DFT results

CdSc2O4 (Pnma) was studied in r2SCAN meta-GGA, where its E_form equals -3.00 eV/atom.

Within HSE06 + SOC, an In0.0625Al0.1875Ga0.75N/In0.1875Ga0.8125N heterostructure, strained to GaN (0001) (remark: this method failed a lab check: barrier for holes) is found to have a valence-band edge of In0.0625Al0.1875Ga0.75N above that of In0.1875Ga0.8125N of -0.331 eV.

Au (100) on a FeSi (100) substrate was studied in r²SCAN+rVV10 with HSE06 band edges (remark: this method failed a lab check: a barrier's change between two metals on one substrate), where its n-type SBH equals 0.794 eV and its p-type SBH equals 0.662 eV.

VNi3 (112) on an Y2GeO5 (20-1) substrate was studied in r²SCAN+rVV10 with HSE06 band edges (remark: this method failed a lab check: a barrier's change between two metals on one substrate), where its n-type SBH equals 2.22 eV and its p-type SBH equals 3.64 eV.

Within r2SCAN meta-GGA, Cu alloyed with W (T = 600 K) is found to have a GB segregation free energy of -0.350 eV, a segregation energy at the most favourable site of -0.516 eV and a solute relaxation volume of 5.81 Å3.

Within r²SCAN+rVV10 with HSE06 band edges, the InGaAs2 (100) [zincblende (110)]/CuAlSe2 (101) heterojunction is found to have a valence-band edge of InGaAs2 above that of CuAlSe2 of 0.393 eV and a conduction-band edge of InGaAs2 above that of CuAlSe2 of -1.36 eV.

the TiO2 (110) (P42/mnm)/trigonal SiO2 (10-10) heterojunction, lattice match 3 was studied in r²SCAN+rVV10 with HSE06 band edges, where its valence-band edge of TiO2 above that of SiO2 equals 1.18 eV and its conduction-band edge of TiO2 above that of SiO2 equals -3.31 eV.

Within r²SCAN+rVV10 with HSE06 band edges, the Bi4Ge3O12 (100)/SiO2 (001) (I-42d) heterojunction is found to have a valence-band edge of Bi4Ge3O12 above that of SiO2 of 1.29 eV.

Ag (110) on an AgSbF6 (110) substrate was studied in r²SCAN+rVV10 with HSE06 band edges (remark: this method failed a lab check: a barrier's change between two metals on one substrate), where its n-type SBH equals 1.42 eV and its p-type SBH equals 1.92 eV.

Within r2SCAN meta-GGA, pyrochlore Bi2Ti2O7 is found to have a shear modulus μ of 81 GPa and a Young's modulus (Y) of 213 GPa.

Im-3m Mo(110) on Cmc21 Si2N2O(110) was studied in r²SCAN+rVV10, where its closest atomic contact across the interface equals 2.24 Å and its interface dipole equals -0.121 eV.

Within r²SCAN+rVV10, Co3O4 (100)/tetragonal BaTiO3 (100) is found to have a work of separation per unit area of 2.41 J/m^2, a closest atomic contact across the interface of 1.78 Å and an interface dipole of -0.599 eV.

BaZrN2 (P4/nmm) was studied in r2SCAN meta-GGA, where its r2SCAN high-frequency relative permittivity equals 6.80.

Within r²SCAN+rVV10 with HSE06 band edges, the Nb2Se9 (010)/hexagonal MoS2 (0001) heterojunction is found to have a valence-band edge of Nb2Se9 above that of MoS2 of -0.183 eV and a conduction-band edge of Nb2Se9 above that of MoS2 of -0.142 eV.

P6222 NbSi2(10-10) on R3m Ga3PO7(11-20) was studied in r²SCAN+rVV10 with HSE06 band edges (remark: this method failed a lab check: a barrier's change between two metals on one substrate), where its n-type SBH equals 0.884 eV and its p-type SBH equals 4.58 eV.

Fm-3m TmN(100) on F-43m BeTe(110) was studied in r²SCAN+rVV10 with HSE06 band edges (remark: 4f levels left out), where its valence-band edge of TmN above that of BeTe equals -0.108 eV and its conduction-band edge of TmN above that of BeTe equals -1.56 eV.

Pnma TiSi(001) on Pmn21 Cu2CdSiS4(010) was studied in r²SCAN+rVV10 (remark: this method failed a lab check: work of separation), where its work of separation per unit area equals 1.49 J/m^2.

In (110)/ZrB2 (10-11) was studied in r²SCAN+rVV10, where its work of separation per unit area equals 1.85 J/m^2, its closest atomic contact across the interface equals 2.31 Å and its contact potential across the interface equals -0.0973 eV.

P6/mmm YSi2(11-20) on P3121 BiPO4(0001) was studied in r²SCAN+rVV10 with HSE06 band edges (remark: this method failed a lab check: a barrier's change between two metals on one substrate), where its n-type SBH equals 1.56 eV and its p-type SBH equals 3.53 eV.

the amorphous AlO1.09N0.27–GaN interface was studied in r2SCAN meta-GGA (remark: a learned potential made the glass), where its insulator mass density ρ equals 2.88 g cm⁻³ and its ε∞ of the gate dielectric equals 2.95.

Within r2SCAN meta-GGA, orthorhombic Sc-Ga compound Sc3Ga4 (Immm) is found to have a shear modulus μ of 55 GPa and a Young's modulus (Y) of 135 GPa.

Within r²SCAN+rVV10, ZnBe3Te4 (I-42m) (partner: Ag(111)) is found to have an interfacial adhesion work W_adh with Ag(111) at the r²SCAN+rVV10 level of 0.77 J/m^2 and a wetting ratio Wad/2γ with Ag(111) (r²SCAN+rVV10) of 0.33.

Er (10-10)/AlN (11-20), lattice match 4 was studied in r²SCAN+rVV10 (remark: this method failed a lab check: work of separation), where its work of separation per unit area equals 2.36 J/m^2.

an In0.5625Al0.3125Ga0.125P/Ge heterostructure, strained to Ge (110) was studied in HSE06 + SOC (remark: this method failed a lab check: barrier for electrons), where its conduction-band edge of Ge above that of In0.5625Al0.3125Ga0.125P equals -0.231 eV.

rhombohedral Mg3TeO6 (R-3) was studied in G0W0@r²SCAN, where its calculated fundamental band gap from G₀W₀ equals 6.34 eV.

Au (111)/SrCO3 (100), lattice match 2 was studied in r²SCAN+rVV10, where its closest atomic contact across the interface equals 2.64 Å and its interface dipole equals 0.528 eV.

Within r²SCAN+rVV10, Te2O5 (001)/trigonal La2O3 (0001) is found to have a work of separation per unit area of 0.890 J/m^2, a closest atomic contact across the interface of 1.95 Å and an interface dipole of 0.869 eV.

Au (100)/Mg3P2 (110), lattice match 2 was studied in r²SCAN+rVV10 (remark: this method failed a lab check: work of separation), where its work of separation per unit area equals 1.64 J/m^2.

Within r2SCAN meta-GGA, orthorhombic Ca2Ga2Se2S3 (Pbca) is found to have a total magnetic moment per atom of 0.00 μB/atom.

Co2FeSi (111) on a Rb2PbCl6 (111) substrate was studied in r²SCAN+rVV10 with HSE06 band edges (remark: this method failed a lab check: a barrier's change between two metals on one substrate), where its n-type SBH equals -0.434 eV and its p-type SBH equals 2.71 eV.

orthorhombic LaPtGe2 (lanthanum platinum germanide) (Cmcm) was studied in r2SCAN meta-GGA, where its mass per unit volume equals 9.39 g cm⁻³, its energy above the convex hull of competing phases equals -27 meV/atom, its cohesive energy Ec equals 5.35 eV/atom and its DOS at the Fermi level equals 0.33 per eV per atom.

tetragonal YSi2 (101) on a ZrGeO4 (103) substrate was studied in r²SCAN+rVV10 with HSE06 band edges (remark: this method failed a lab check: a barrier's change between two metals on one substrate), where its n-type SBH equals 1.74 eV and its p-type SBH equals 4.08 eV.